DFT results

formula	symmetry	functional	mean atomic volume [Å³ per atom]
zirconium platinum selenide ZrPtSe4	P2/m	SevenNet-0+D3(BJ) (machine-learned potential)	22.0